HSE gives Sr3Sn2O7 in Cmcm, #63 a formation energy per atom of -2.37 eV atom⁻¹.
r²SCAN gives TiZnGa2 in P4_2/mmc, #131 a formation energy per atom of -0.41 eV atom⁻¹.
r²SCAN predicts that CaNi48Rh15 in P-6m2, #187 has a formation energy per atom of 0.04 eV atom⁻¹.
r²SCAN predicts that InZr2N2 in P4/nmm, #129 has a formation energy per atom of -1.45 eV atom⁻¹.
r²SCAN gives Zr26Pd27Sn25 in R3, #146 a formation energy per atom of -0.83 eV atom⁻¹.
r²SCAN gives Pb2Pr2O7 in Fd-3m a formation energy per atom of -2.27 eV atom⁻¹.
r²SCAN gives olivine-type Mg2GeSe4 a formation energy per atom of -0.99 eV atom⁻¹.
Measurements on Bi2O3 (P21/c) find a formation enthalpy of -138 kcal/mol (298 K). GGA-PBEsol predicts that α-bismuth oxide has a formation energy per atom of -1.25 eV atom⁻¹.